Computed values

Task: estimate the r²SCAN+rVV10 result for a freestanding (001)-oriented antipolar Pbca HfO2 thin film with a thickness of 6 cation layers (10.0 x 5.2 x 5.0 Å reference cell for hkl, uncovered surfaces) (remark: not checked against measurements; the k-mesh can miss a band edge).
Answer: electron affinity from the bulk CBM, averaged over both surfaces 2.96 eV

Task: estimate the HSE06 on r²SCAN+rVV10 geometries result for a free-standing (001) film of 2 cation layers cut from polar orthorhombic (Pca21) Hf0.5Zr0.5O2 (polar axis c, Hf and Zr in alternate planes, with 1 × (OH⁻ added on the positive face and H⁺ added on the negative face) per 26 Å² cell) (remark: not checked against measurements; it may have no barrier to the lower form; sensitive to the arrangement of H; only metastable; the k-mesh can miss a band edge).
Answer: electron affinity E_vac − EC (bulk EC, surface with positive bound polarization charge) 1.99 eV and electron affinity (EA) based on the bulk conduction band edge, on the face with negative polarisation charge 1.62 eV

Task: estimate the one-shot HSE06 on r²SCAN+rVV10 orbitals and geometries result for a free-standing (101) film of 12 cation layers cut from polar orthorhombic (Pca21) ZrO2 (polar axis c, with 1 × (OH⁻ added on the positive face and H⁺ added on the negative face) per 37 Å² cell) (remark: not checked against measurements; sensitive to the arrangement of H; the k-mesh can miss a band edge).
Answer: electron affinity E_vac − EC (bulk EC, surface with positive bound polarization charge) 1.37 eV and electron affinity (EA) based on the bulk conduction band edge, on the face with negative polarisation charge 1.16 eV